Simulation summary

formula & case & theory & remark & lasting energy change (of the relaxed slab and whatever left it, at rest, over the untouched slab and the free projectile) [eV] \\
\hline
Si(111), with one OH on each top Si atom & one impact of a neutral 25 eV Ar atom, incident along the normal, aimed at a point 0.1 Å from the highest Si atom, on a line that passes 0.70 Å from H 2.1 Å above the top and 0.18 Å from O 1.7 Å above the top, slab at 0 K & DFT-r2SCAN & not checked against measurements; a longer run might end differently; one trajectory, not a mean & 5.26 \\